SnGeSiC (space group Pmn21) by r²SCAN -> mean shortest distance from Sn to any other atom 2.385 angstrom